Simulation summary

Q: What does HSE06-D3(BJ)//r2SCAN+rVV10 with a CCSD(T) cluster correction give for the reaction SiH3* + H* → SiH2* + H2(g) (elimination from an adsorbed fragment; the group's H leaves with the other site's H, and its Si atom bonds to that site) at two neighbouring top atoms (Si-SiH3 and Si-H) on otherwise H-covered 4H-SiC(0001) (0.98 nm² cell) (remark: not checked against measurements)?
A: The activation barrier is 3.37 eV and the reverse barrier (from the adsorbed products) is 1.79 eV.